Calculated properties

Task: estimate the DD-PBE0 on HSE06 geometries result for a N-site vacancy in β-silicon nitride in #176 (charge -2, spin 1/2, on the N site with 3 Si at a mean 1.74 Å, about Cs symmetry, nucleus: N with 3 Si at 1.73 to 1.74 Å, 3.4 Å from the atom with the most spin, mean of 2 alike).
Answer: ¹⁴N isotropic hyperfine coupling constant 2.77 MHz, axial part b of the ¹⁴N hyperfine interaction (A∥ = a_iso + 2b) 0.61 MHz, e²Qq/h (¹⁴N) -2.34 MHz and net spin within the atom's Voronoi cell 0.018 electrons

Task: estimate the PBEsol on HSE06 geometries result for an As dopant on a Ga site in wurtzite gallium nitride (charge +1, spin 1/2, about C3v symmetry, nucleus: N with 1 As at 1.91 Å and 3 Ga at 1.99 to 2.01 Å, 3.36 Å from the atom with the most spin, mean of 3 alike) (remark: this charge is never the stable one).
Answer: ¹⁴N isotropic hyperfine coupling constant 48.3 MHz, axial part b of the ¹⁴N hyperfine interaction (A∥ = a_iso + 2b) 4.83 MHz, e²Qq/h (¹⁴N) 1.72 MHz and net spin within the atom's Voronoi cell 0.104 electrons